{"compound": "CaMg5Au intermetallic", "space_group": "Cmcm, orthorhombic", "method": "r²SCAN", "magnetic moment [μB per atom]": 0.00}
{"compound": "Cd2Se3S", "space_group": "Pm", "method": "r²SCAN+rVV10", "magnetic moment [μB per atom]": 0.00}
{"compound": "copper indium gallium oxide (Cu2InGaO4)", "space_group": "P-3m1, trigonal", "method": "r²SCAN", "magnetic moment [μB per atom]": 0.00}
{"compound": "Cs2MgGeTe4", "space_group": "C2, monoclinic", "method": "r²SCAN+rVV10", "density [g/cm³]": 4.45, "energy above competing phases [meV/atom]": 8, "cohesive energy [eV/atom]": 3.06}
{"compound": "Hf2Al3", "space_group": "Fdd2", "system": "(110) surface", "method": "r²SCAN", "surface energy [J/m²]": 2.05}
{"compound": "molybdenum trioxide (MoO3)", "space_group": "P6_3, hexagonal", "system": "wavelength: 193", "method": "HSE06 with independent particles", "absorption coefficient at 193 nm on HSE06's bands [per μm]": 116.30, "electronic permittivity by independent particles on HSE06's bands": 5.63, "Abbe number on HSE06's bands": 15.6, "observed": "MoO3 (Pnma): electronic permittivity = 5.7"}
{"compound": "NbMoO2F6", "space_group": "C2", "system": "temperature: 300", "method": "r²SCAN+U+rVV10", "share of the heat-carrying phonons' scattering that is by four-phonon collisions at 300 K by the Boltzmann equation in r2SCAN+U [%]": 20.1, "free path beyond which half of the heat is carried at 300 K by the Boltzmann equation in r2SCAN+U [nm]": 9.6}
{"compound": "La4Nb4W5O27", "space_group": "P4/mmm", "method": "r²SCAN", "density [g/cm³]": 6.91, "cohesive energy [eV/atom]": 6.79, "states at Fermi level [per eV per atom]": 0.203}
{"compound": "ThHfO4", "space_group": "I41/a", "method": "r²SCAN", "volume [Å³ per atom]": 13.4}
{"compound": "chalcopyrite CdSnP2", "space_group": "I-42d", "method": "r²SCAN+rVV10", "volume [Å³ per atom]": 25.2}
{"compound": "TiGeF6", "space_group": "Cc, monoclinic", "method": "r²SCAN", "static dielectric constant": 9.1}
{"compound": "LiMg6Ga2AlTe9", "space_group": "C222, orthorhombic", "method": "r²SCAN+rVV10 with independent particles and HSE06's gap, at long wavelengths", "long-wave birefringence by independent particles": 0.114, "long-wave refractive index by independent particles": 2.71}